Computed values

At the ωB97X-D3(BJ) level, gaseous SiMe3(NCO)⁺ (doublet, cation of: (isocyanato)trimethylsilane) shows a largest C-Si-N angle of 115 degrees.